1. amorphous MoO3 with an OH density of 4.1 nm⁻², as a model of native Mo oxide, reaction MoCl5 → MoCl4* + Cl* at a full inhibitor layer of acetic acid (bound by AcOH + OH* → C2H3O2* + H2O; 4.1 per nm²), less one molecule per cell,, supercell area 1.46 nm², p_gas = 10 Pa: transition-state theory on optB88-vdW//r²SCAN+rVV10 (remark: not checked against measurements; a product has no bond to the surface, and might desorb; a structure isn't fully relaxed; from a constrained structure, not a true saddle; may be too low, as electrons probably enter the slab's coarsely sampled conduction band; one patch of a glass that a learned potential made; the product can fall back, so it assumes a further step that takes 1 s; the reference layer relaxed to a lower form; with estimated vibrations) log10 of the site-normalised net rate (s⁻¹) at 250 °C, parallel reactions not considered -0.7, log10 of the site-normalised net rate (s⁻¹) at 400 °C, parallel reactions not considered -3.6, log10 of the site-normalised net rate (s⁻¹) at 550 °C, parallel reactions not considered -5.4